Computed values

Compound	Symmetry	Case	Theory	Remark	Isotropic ¹²¹Sb hyperfine coupling a [MHz]	Axial ¹²¹Sb hyperfine coupling b (A∥ = a + 2b) [MHz]
diamond cubic Si	Fd-3m	Sb on Si's site next to Se on Si's site, charge 0, spin 1/2, about C3v symmetry, nucleus: Sb with 3 Si at 2.54 to 2.55 Å, part of the defect, 3.94 Å from the atom with the most spin	HSE06	probably depends on the cell's size; rough, as it's sensitive to the k-mesh; the isotropic part lacks core polarization	172	1.29